GGA-PBEsol predicts that a neutral Ti vacancy in Ti2RuRh [Fm-3m] (32-atom cell) (remark: doubtful) has a density of states within about 0.4 eV of the Fermi level of 0.795 states/eV per atom.